Simulation summary

When orthorhombic Cs₂CaBrClI₂ (Immm) is calculated with DFT (LDA) (remark: doubtful: it includes the strain energy of another functional's geometry), the energy of mixing from Cs2CaCl2I2 and Cs2CaBr2I2 in the I4/mmm structure is 1.290 meV/atom.